compound; symmetry; system; method; remark; result
4H-SiC; -; Mg substituting for Si adjacent to Mg substituting for Si, hk configuration on the Si sublattice, M = 2 μB (q = 0) and 3 μB (q = -1), metastable geometry in the 0 charge state; HSE06; "may be a broken-symmetry spin state; the spin is unsure"; "(0/-1) thermodynamic transition level above the valence band edge 0.58 eV; (0/-1) thermodynamic transition level below the conduction band edge 2.56 eV"
ordered Hf₀.₅Zr₀.₅O₂; Pc, #7; C substituting for O, 2Hf+2Zr-coordinated O site (mean 2.19 Å), net spin polarization 0 μB in the +2 charge state and 1 μB in the +1 charge state, +2 state taken in its metastable configuration; r2SCAN; "one charge is never the lowest (negative U); this method missed its lab check"; "(+2/+1) thermodynamic transition level above the valence band edge 1.94 eV; (+2/+1) thermodynamic transition level below the conduction band edge 2.52 eV"
corundum (Al₂O₃); -; Te substituting for O, spin-polarized, total moment 0 μB at charge state 0 and 1 μB at charge state -1; HISS; "one charge is never the lowest (negative U); this method missed its lab check"; "(0/-1) thermodynamic transition level above the valence band edge 8.75 eV; (0/-1) thermodynamic transition level below the conduction band edge 0.70 eV"
beta-Ga₂O₃; C2/m, #12; N substituting for O adjacent to Hf substituting for Ga, minimum-energy configuration at every charge state; HSE06; "the pair may not be bound; not checked against measurements"; "(+2/+1) thermodynamic transition level above the valence band edge 1.36 eV; pressure coefficient of the energy separation from the VBM up to the (+2/+1) level -5 meV/GPa; d[EC − ε(+2/+1)]/dP 51 meV/GPa"
InGaZnO4; P2/m; Sn on Ga's site next to a vacancy of In, with its cations ordered, on the In site with 6 O neighbours at a mean 2.19 Å, net spin 2 μB at charge 0 and 1 μB at charge -1; r2SCAN; "one charge is never the lowest (negative U); the same atoms are lower as another defect; this method missed its lab check"; "(0/-1) thermodynamic transition level above the valence band edge 0.21 eV; (0/-1) thermodynamic transition level below the conduction band edge 1.58 eV"
baddeleyite-type HfO₂; -; La substituting for Hf adjacent to C substituting for O, 4-fold Hf-coordinated O site, mean distance 2.20 Å, total magnetic moment 0 μB for q = -1 and 1 μB for q = -2, metastable configuration for q = -1; r2SCAN; "a lower electronic state was found; this method missed its lab check"; "(-1/-2) thermodynamic transition level above the valence band edge 1.89 eV; (-1/-2) thermodynamic transition level below the conduction band edge 2.70 eV"
wurtzite AlN; P6₃mc, #186; N vacancy adjacent to an Al vacancy, total magnetic moment 1 μB for q = +3 and 0 μB for q = +2, metastable configuration at q = +2; DD-r2SCAN; "the spin is unsure; may be a broken-symmetry spin state"; "(+3/+2) thermodynamic transition level above the valence band edge 1.04 eV; (+3/+2) thermodynamic transition level below the conduction band edge 5.61 eV"
substitutional defect Si_Se in an unsupported 1T-HfSe₂ sheet one monolayer thick; -; -; r2SCAN+rVV10 + spin-orbit coupling; such values missed their lab check; "(+2/+1) thermodynamic transition level above the valence band edge 0.14 eV; (+2/+1) thermodynamic transition level below the conduction band edge 0.64 eV; (+2/+1) transition level referenced to vacuum -5.57 eV; (+1/0) thermodynamic transition level above the valence band edge 0.35 eV; (+1/0) thermodynamic transition level below the conduction band edge 0.43 eV; (+1/0) transition level referenced to vacuum -5.37 eV"
Si-I; -; interstitial Si adjacent to substitutional Ge, total magnetic moment 1 μB for q = +1 and 0 μB for q = 0, metastable configuration at q = +1; r2SCAN; "it has rearranged away from the named sites; one charge is never the lowest (negative U); this method missed its lab check"; "(+1/0) thermodynamic transition level above the valence band edge 0.13 eV; (+1/0) thermodynamic transition level below the conduction band edge 0.65 eV"
Ga7AlAs8; F-43m; K on Al's site, an ordered alloy; DD-RSH-CAM; "not converged with the cell's size; spin-orbit coupling matters here, and is left out; may be too deep; a charge may not be stable"; "(0/-1) thermodynamic transition level above the valence band edge 0.75 eV; (0/-1) thermodynamic transition level below the conduction band edge 0.96 eV"
CuAu-I ordered In₀.₅Ga₀.₅As; P-4m2, #115; antisite In on the As sublattice, ordered alloy, ground-state structure in each charge state; r2SCAN; "the spin is unsure; one charge would lose its carrier to a band; not checked against measurements"; "(+2/+1) thermodynamic transition level above the valence band edge -0.13 eV; pressure coefficient of the energy separation from the VBM up to the (+2/+1) level -26 meV/GPa; d[EC − ε(+2/+1)]/dP 122 meV/GPa"
cubic Y₂O₃; Ia-3, #206; Zr substituting for Y, 6-fold O-coordinated Y site, mean distance 2.28 Å, total magnetic moment 0 μB for q = +1 and 1 μB for q = 0, metastable configuration for q = +1; HSE06; -; "(+1/0) thermodynamic transition level above the valence band edge 5.07 eV; (+1/0) thermodynamic transition level below the conduction band edge 0.58 eV"
α-quartz SiO2; P3221; C on O's site next to interstitial Cu, net spin 1 μB at charge +2 and 2 μB at charge +1; DD-r2SCAN; "may be a broken-symmetry spin state; the spin is unsure"; "(+2/+1) thermodynamic transition level above the valence band edge 2.87 eV; (+2/+1) thermodynamic transition level below the conduction band edge 7.71 eV"
galena (PbS); Fm-3m, #225; B interstitial; r2SCAN+rVV10 with HSE06 band edges + a hydrogenic model with r2SCAN's band mass; "a lower state may be missing; spin-orbit coupling matters here, and is left out; this method missed its lab check"; "(+1/0) thermodynamic transition level above the valence band edge 0.80 eV; (+1/0) thermodynamic transition level below the conduction band edge 0.00 eV"
Ir interstitial in a-TiSi₂O₆; -; most stable site in each amorphous cell, cell-averaged; PBEsol on r2SCAN geometries; "not checked against measurements; a learned potential made the glass"; "(+3/+2) thermodynamic transition level above the valence band edge 0.73 eV; (+2/+1) thermodynamic transition level above the valence band edge 0.96 eV; (+1/0) thermodynamic transition level above the valence band edge 2.20 eV; (0/-1) thermodynamic transition level above the valence band edge 2.64 eV"
BiSbTe₃; P2/m, #10; H interstitial, alloy with ordered site occupancies; r2SCAN+rVV10 with HSE06 band edges; "an unsure finite-size correction; a charge may not be stable; a lower state may be missing; spin-orbit coupling matters here, and is left out; this method missed its lab check"; "(+1/-1) thermodynamic transition level above the valence band edge 0.52 eV; (+1/-1) thermodynamic transition level below the conduction band edge 0.08 eV"
wurtzite InN; P63mc; interstitial K; DD-RSH-CAM + a hydrogenic model with r2SCAN's band mass; "an unsure finite-size correction; a lower state may be missing; this method missed its lab check"; "(+1/0) thermodynamic transition level above the valence band edge 0.68 eV; (+1/0) thermodynamic transition level below the conduction band edge 0.00 eV"
monoclinic ZrO₂; -; Se substituting for O, 4-fold Zr-coordinated O site, mean distance 2.21 Å, total magnetic moment 0 μB for q = +4 and 1 μB for q = +3, metastable configuration for q = +3; DD-r2SCAN; "it has rearranged away from the named sites; one charge is never the lowest (negative U)"; "(+4/+3) thermodynamic transition level above the valence band edge 3.10 eV; (+4/+3) thermodynamic transition level below the conduction band edge 2.91 eV"
Pb2ZrTiO6; R3m; As on O's site, on the 9b site with 1 Zr + 1 Ti + 1 Pb neighbours at a mean 2.19 Å; DD-RSH-CAM; "an unsure finite-size correction; this method missed its lab check"; "(+7/+5) thermodynamic transition level above the valence band edge 1.50 eV; (+7/+5) thermodynamic transition level below the conduction band edge 2.91 eV"
InAlP2; P-4m2; Ru on Al's site; DD-RSH-CAM; "less sure for a partly filled d or f shell; a charge may not be stable"; "(-1/-2) thermodynamic transition level above the valence band edge 2.11 eV; (-1/-2) thermodynamic transition level below the conduction band edge 0.27 eV"
Sb at the Se site of monolayer PdSe₂ in the pentagonal phase (free-standing); -; -; r2SCAN+rVV10; such values missed their lab check; "(+1/0) thermodynamic transition level above the valence band edge -0.25 eV; (+1/0) thermodynamic transition level below the conduction band edge 1.86 eV; (+1/0) transition level referenced to vacuum -5.86 eV; (0/-1) thermodynamic transition level above the valence band edge 0.90 eV; (0/-1) thermodynamic transition level below the conduction band edge 0.71 eV; (0/-1) transition level referenced to vacuum -4.71 eV"
Bi₃SbTe₆; R-3m, #166; Au interstitial, alloy with ordered site occupancies; r2SCAN+rVV10 with HSE06 band edges; "a lower state may be missing; spin-orbit coupling matters here, and is left out; less sure for a partly filled d or f shell; a charge may not be stable; this method missed its lab check"; "(+1/-1) thermodynamic transition level above the valence band edge 0.67 eV; (+1/-1) thermodynamic transition level below the conduction band edge 0.03 eV"
Ta_Mo in free-standing monolayer 2H-MoS₂ under 2% biaxial compressive strain; -; -; dielectric-dependent range-separated hybrid r2SCAN; such values missed their lab check; "(0/-1) thermodynamic transition level above the valence band edge 0.93 eV; (0/-1) thermodynamic transition level below the conduction band edge 2.09 eV; (0/-1) transition level referenced to vacuum -5.65 eV"
wurtzite ZnO; P63mc; P on O's site, net spin 1 μB at charge +6 and 0 μB at charge +5; HISS; "it has rearranged away from the named sites; the same atoms are lower as another defect; an unsure charge correction; this method missed its lab check"; "(+6/+5) thermodynamic transition level above the valence band edge 0.66 eV; (+6/+5) thermodynamic transition level below the conduction band edge 2.80 eV"
anatase TiO₂; -; Mg substituting for Ti, spin-polarized, total moment 1 μB at charge state -1 and 0 μB at charge state -2; HSE06; one charge is never the lowest (negative U); "(-1/-2) thermodynamic transition level above the valence band edge 0.96 eV; (-1/-2) thermodynamic transition level below the conduction band edge 2.72 eV"
hexagonal La₂O₃; -; Ti substituting for La, spin-polarized, total moment 0 μB at charge state -1 and 1 μB at charge state -2; r2SCAN; "the spin is unsure; this method missed its lab check"; "(-1/-2) thermodynamic transition level above the valence band edge 4.10 eV; (-1/-2) thermodynamic transition level below the conduction band edge 0.12 eV"
HfSiO₄; I4₁/amd, #141; Ta substituting for Si; r2SCAN with HSE06 band edges; "spin-orbit coupling matters here, and is left out; less sure for a partly filled d or f shell; the host's gap may be too narrow; this method missed its lab check"; "(+1/0) thermodynamic transition level above the valence band edge 5.20 eV; (+1/0) thermodynamic transition level below the conduction band edge 2.05 eV; (0/-2) thermodynamic transition level above the valence band edge 6.26 eV; (0/-2) thermodynamic transition level below the conduction band edge 0.98 eV"